DFT results

## pristine C54 TiSi<sub>2</sub>(001), Si atom (in C8H21N2Si; bonded to H and 2 N, and to Si of the surface) of reacted SiH2(NHtBu)2 (split into C8H21N2Si (on Si and Ti) and H (on Si)), surface concentration Γ = 0.64 nm⁻²
RPBE ΔSCF on r2SCAN+rVV10 geometries results
remark: its lab check passed, but had no case like this; the thin slab distorts; the surface is metastable, as it has a lower form; other products may be lower
E<sub>B</sub>(Si 2p3/2) (E<sub>F</sub> = 0, calibrated to one experimental line): 101.14 eV
Si 2p3/2 BE shift from the substrate signal: 2.06 eV

## gaseous trimethylsilane (SiHMe3), Si atom (bonded to H and 3 C), isolated molecule
RPBE ΔSCF on r2SCAN+rVV10 geometries results
Si 2p3/2 photoelectron peak position on a vacuum-referenced binding-energy scale calibrated with one experimental line: 105.92 eV
Si 2p3/2 binding energy shift relative to Si bonded to 4 H in gas-phase SiH<sub>4</sub>: -1.18 eV

## adsorbate-free (111) surface of CoSi<sub>2</sub> with Si/Co/Si as its top three atomic layers, surface Si atom (bonded to 4 Co and 2 Si, and to C of the adsorbate; 1.0 Å below the adsorbate-free surface's top heavy atom) beside reacted CF (split into C (on Si) and F (on Si)), surface concentration Γ = 0.91 nm⁻²
RPBE ΔSCF on r2SCAN+rVV10 geometries results
remark: its lab check passed, but had no case like this; other products may be lower
E<sub>B</sub>(Si 2p3/2) (E<sub>F</sub> = 0, calibrated to one experimental line): 99.77 eV
Si 2p3/2 BE shift from the substrate signal: 0.27 eV

## hydroxylated m-ZrO<sub>2</sub>(-111) at a bridging OH coverage of 4.5 nm⁻², Si atom (in C4H12NSi; bonded to 2 H and N, and to O of the surface) of the adsorbed product of the step O-H* + SiH2(NEt2)2 → O-SiH2(NEt2)* + HNEt2, surface concentration Γ = 0.75 nm⁻²
PBEsol ΔSCF on r2SCAN+rVV10 geometries results
remark: its lab check passed, but had no case like this; the product may have lower forms
Si 2p3/2 binding energy (referenced to the vacuum level of the adsorbate-free surface, calibrated to one measured line): 106.01 eV

## Si(100)-(2×1):H,OH with one of each on every dimer and all OH along the same edge of the row, Si atom (in Cl2HSi; bonded to H and 2 Cl, and to O of the surface) of reacted SiHCl3 (split into Cl2H2OSi (with OH from the slab, with no bond to the surface) and Cl (on Si)), surface concentration Γ = 0.85 nm⁻²
HSE06 ΔSCF on r2SCAN+rVV10 geometries results
remark: its lab check passed, but had no case like this; other products may be lower
Si 2p3/2 binding energy (referenced to the vacuum level of the adsorbate-free surface, calibrated to one measured line): 107.45 eV
Si 2p3/2 BE shift from the substrate signal: 3.77 eV

## clean NiSi(010) slab (Miller indices referred to the Pnma cell with b shortest), surface Si atom (bonded to 4 Ni and Si, and to C of the adsorbate; 0.2 Å above the adsorbate-free surface's top heavy atom) beside reacted ZnEt2 (split into C2H5Zn (on Ni and Si) and C2H5 (on Si)), surface concentration Γ = 0.44 nm⁻²
PBEsol ΔSCF on r2SCAN+rVV10 geometries results
remark: its lab check passed, but had no case like this; the thin slab distorts; the surface is metastable, as it has a lower form; other products may be lower
E<sub>B</sub>(Si 2p3/2) (E<sub>F</sub> = 0, calibrated to one experimental line): 99.38 eV
Si 2p3/2 BE shift from the substrate signal: -0.39 eV

## bare β-Si3N4(0001), Si atom (in Cl3Si; bonded to 3 Cl, and to N of the surface) of reacted SiCl4 (split into Cl3Si (on N and Si) and Cl (on Si)), coverage 0.67 per nm²
r2SCAN ΔSCF on r2SCAN+rVV10 geometries results
remark: its lab check passed, but had no case like this; the surface is metastable, as it has a lower form; other products may be lower
Si 2p3/2 binding energy (referenced to the vacuum level of the adsorbate-free surface, calibrated to one measured line): 109.27 eV
Si 2p3/2 BE shift from the substrate signal: 2.46 eV
ΔBE_initial(Si 2p3/2) vs. substrate peak: 2.42 eV
final-state relaxation term in BE(Si 2p3/2) − BE(substrate Si 2p3/2): 0.04 eV

## α-cristobalite SiO<sub>2</sub>(101) surface with 4.9 single silanol groups per nm², Si atom (in Cl4HOSi2; bonded to 3 Cl and Si) of the adsorbed product of the step O-Si(SiCl3)Cl2* + H2O → O-Si(SiCl3)Cl(OH)* + HCl (earlier: Si2Cl6 binds at O-H and loses Cl as HCl; SiCl3 = trichlorosilyl), surface concentration Γ = 0.61 nm⁻²
HSE06 ΔSCF on r2SCAN+rVV10 geometries results
remark: its lab check passed, but had no case like this; the product may have lower forms
Si 2p3/2 binding energy (referenced to the vacuum level of the adsorbate-free surface, calibrated to one measured line): 108.87 eV
Si 2p3/2 BE shift from the substrate signal: 0.18 eV

## clean (0001)-oriented α-Al<sub>2</sub>O<sub>3</sub> surface, Si atom (in Cl5Si2; bonded to 2 Cl and Si, and to 3 O of the surface) of reacted Si2Cl6 (split into Cl5Si2 (on Al and O) and Cl (on Al)), surface concentration Γ = 0.73 nm⁻²
PBEsol ΔSCF on r2SCAN+rVV10 geometries results
remark: its lab check passed, but had no case like this; other products may be lower
Si 2p3/2 binding energy (referenced to the vacuum level of the adsorbate-free surface, calibrated to one measured line): 107.67 eV

## clean Ru(0001), Si atom (bonded to O and 3 C) of intact adsorbed SiMe3(OEt), surface concentration Γ = 0.99 nm⁻²
RPBE ΔSCF on r2SCAN+rVV10 geometries results
remark: its lab check passed, but had no case like this; at best metastable, as a reacted form is lower; the hole is probably overscreened in this small cell
E<sub>B</sub>(Si 2p3/2) (E<sub>F</sub> = 0, calibrated to one experimental line): 101.28 eV

## monoclinic HfO<sub>2</sub>(-111) hydroxylated to 2.3 bridged and 2.3 terminal OH groups/nm², Si atom (in C2H7OSi; bonded to O and 2 C, and to O of the surface) of the adsorbed product of the step O-SiMe2(NMe2)* + H2O → O-SiMe2(OH)* + HNMe2 (earlier: SiMe2(NMe2)2 binds at O-H and loses NMe2 as HNMe2), surface concentration Γ = 0.76 nm⁻²
HSE06 ΔSCF on r2SCAN+rVV10 geometries results
remark: its lab check passed, but had no case like this; the product may have lower forms
Si 2p3/2 binding energy (referenced to the vacuum level of the adsorbate-free surface, calibrated to one measured line): 106.65 eV

## amorphous InGaZnO<sub>4</sub> bearing 6.9 OH groups per square nanometer, Si atom (bonded to 2 H and 2 Cl, and to O of the surface) of intact adsorbed SiH2Cl2, surface concentration Γ = 0.86 nm⁻²
HSE06 ΔSCF on r2SCAN+rVV10 geometries results
remark: its lab check passed, but had no case like this; one small patch, and a learned potential made the glass; the surface is metastable, as it has a lower form; at best metastable, as a reacted form is lower
Si 2p3/2 binding energy (referenced to the vacuum level of the adsorbate-free surface, calibrated to one measured line): 107.22 eV

## hydrogen-passivated Si<sub>0.5</sub>Ge<sub>0.5</sub>(100)-2×1 surface (one H on each dimer atom), surface Si atom (bonded to H, Si and Ge, and to Si of the adsorbate; 0.1 Å above the adsorbate-free surface's top heavy atom) beside reacted SiF2 (inserted into a surface Ge-Si bond), surface concentration Γ = 0.82 nm⁻²
PBEsol ΔSCF on r2SCAN+rVV10 geometries results
remark: its lab check passed, but had no case like this; one random arrangement of the alloy; other products may be lower
Si 2p3/2 binding energy (referenced to the vacuum level of the adsorbate-free surface, calibrated to one measured line): 104.19 eV
Si 2p3/2 BE shift from the substrate signal: 0.11 eV

## clean Ir(111), Si atom (in SiH; bonded to H, and to 3 Ir of the surface) of reacted SiH3 (split into SiH (on Ir) and 2 × H (on Ir)), surface concentration Γ = 0.98 nm⁻²
r2SCAN ΔSCF on r2SCAN+rVV10 geometries results
remark: its lab check passed, but had no case like this; other products may be lower
E<sub>B</sub>(Si 2p3/2) (E<sub>F</sub> = 0, calibrated to one experimental line): 99.78 eV

## pristine RuAl (110) facet, Si atom (in C2H7NSi; bonded to H and N, and to 2 Ru and Al of the surface) of reacted SiH3(NMe2) (split into C2H7NSi (on Al and Ru) and 2 × H (on Ru)), surface concentration Γ = 1.00 nm⁻²
PBEsol ΔSCF on r2SCAN+rVV10 geometries results
remark: its lab check passed, but had no case like this; other products may be lower
E<sub>B</sub>(Si 2p3/2) (E<sub>F</sub> = 0, calibrated to one experimental line): 99.37 eV

## pristine TiN (100) facet, Si atom (in C3H9Si; bonded to 3 C, and to N of the surface) of the adsorbed product of the step SiMe3(NMe2) → SiMe3* + NMe2*, surface concentration Γ = 0.86 nm⁻²
PBEsol ΔSCF on r2SCAN+rVV10 geometries results
remark: its lab check passed, but had no case like this; the product may have lower forms; the hole is probably overscreened in this small cell
E<sub>B</sub>(Si 2p3/2) (E<sub>F</sub> = 0, calibrated to one experimental line): 101.51 eV

## gaseous tetramethoxysilane (Si(OMe)4), Si atom (bonded to 4 O), free gas-phase molecule
PBEsol ΔSCF on r2SCAN+rVV10 geometries results
Si 2p3/2 photoelectron peak position on a vacuum-referenced binding-energy scale calibrated with one experimental line: 107.60 eV
Si 2p3/2 binding energy shift relative to Si bonded to 4 H in gas-phase SiH<sub>4</sub>: 0.50 eV